According to r²SCAN, YBiTeO6 (P-31c) has a B/G of 2.15, a longitudinal sound velocity of 5.56 km s⁻¹, a shear wave velocity of 2.98 km s⁻¹, an average acoustic velocity of 3.33 km s⁻¹, a ΘD of 408 K and a minimal lattice thermal conductivity (k_min) of 1.1 W/mK.

According to r²SCAN, YPd₄Ga₈ (No. 139) has a Fermi-level DOS projected onto Y 4d orbitals (per eV per Y atom) of 0.66, a Fermi-level DOS projected onto Pd 4d orbitals (per eV per Pd atom) of 0.21, a Fermi-level DOS projected onto Ga 4s orbitals (per eV per Ga atom) of 0.059 and a Fermi-level DOS projected onto Ga 4p orbitals (per eV per Ga atom) of 0.17.

At the r²SCAN level, YRu₄P₃ (No. 123) shows a mean imaginary part of the interband dielectric function from 800 to 2500 nm of 32.

According to r2SCAN+rVV10, RhBi₄Te (No. 15) has a ⟨V_Bader⟩(Rh) of 18.3 Å^3, a ⟨V_Bader⟩(Bi) of 29.9 Å^3 and a ⟨V_Bader⟩(Te) of 36.4 Å^3.

According to r²SCAN, Nb₃Cl₇ (No. 64) has a Nb–Cl nearest-neighbor distance of 2.44 Å.

According to r2SCAN+rVV10, Cs₂Rb₃LiI₆ (No. 12) has a volume per atom of 47.7 Å3/atom.

At the r²SCAN level, Zr6NiSb2 (P-62m) shows a product of resistivity and electron mean free path along the least favourable axis of 56.1 ×10⁻¹⁶ Ω m².

According to r²SCAN, NaCa2SbO (P4/mmm) has a volume per atom of 21.2 Å3/atom.